DFT results

amorphous Ga-Zn oxide (Ga:Zn = 1:5), O atom (neighbours Zn at 1.96 Å (which has 4 O), Zn at 1.99 Å (3 O), Zn at 2.06 Å (4 O), Zn at 2.10 Å (5 O); 2.49 Å from the defect) at an O vacancy (charge 0; the missing O was bonded to 1 Ga and 2 Zn; nearest metals Zn at 1.6 Å, Zn at 1.6 Å, Ga at 1.6 Å, Zn at 3.2 Å and Zn at 3.4 Å) by r2SCAN with half a core hole (remark: such values missed their lab check; a learned potential made the glass) → E_onset(with defect) − E_onset(without defect) for the same atom's O K-edge absorption -0.52 eV, O K-edge XAS centroid shift vs. the same atom in the defect-free structure -0.26 eV
amorphous ternary oxide containing indium and zinc in a mole ratio of 1 to 1, O atom (neighbours Zn at 2.03 Å (which has 4 O), In at 2.18 Å (4 O), In at 2.42 Å (5 O), In at 2.42 Å (6 O); 2.07 Å from the defect) at an O vacancy (charge +2; the missing O was bonded to 1 In and 2 Zn; nearest metals Zn at 2.0 Å, Zn at 2.1 Å, In at 2.2 Å, Zn at 3.4 Å and Zn at 3.6 Å) by LAK with a full core hole on r2SCAN geometries (remark: such values missed their lab check; a learned potential made the glass) → E_onset(with defect) − E_onset(without defect) for the same atom's O K-edge absorption -1.24 eV, O K-edge XAS centroid shift vs. the same atom in the defect-free structure -0.76 eV